Task: estimate the r2SCAN+D3(BJ) result for Mo2TiWS8 (#25).
Answer: lattice parameter a 3.196 Å, unit-cell edge length b 12.19 Å and c lattice constant 5.574 Å

Q: What does r2SCAN+D3(BJ) give for Cu2Te (Cmcm)?
A: The lattice parameter a is 4.073 Å, the unit-cell edge length b is 14.22 Å, the c lattice constant is 3.955 Å, the density is 7.385 g cm⁻³, the ⟨d$_{NN}$⟩ is 2.502 Å and the avg. interlayer spacing is 7.110 Å.
Measurements on Cu2Te (phase not stated) find a density of 7.27 g/cm³.

Q: What does DFT-r2SCAN give for $\mathrm{Bi_{Te}}$ in a sheet of WSTe (1/12 substitution)?
A: The lattice parameter a is 3.351 Å, the unit-cell edge length b is 5.810 Å, the geometric thickness (center to center of the outermost atoms) is 3.981 Å, the mean dopant-site bond length (CN = 3) is 2.892 Å and the per-atom area change ΔA/A$_0$ is -0.323 %.

Task: estimate the DFT-r2SCAN result for $\mathrm{In_{Au}}$ (5-fold site) in tetragonal YAu$_2$Al$_4$Si (P4/nmm, No. 129) (1/8 substitution).
Answer: lattice parameter a 5.973 Å, c lattice constant 8.387 Å, mean dopant-site bond length (CN = 5) 2.688 Å and relative variation of the volume per atom 1.504 %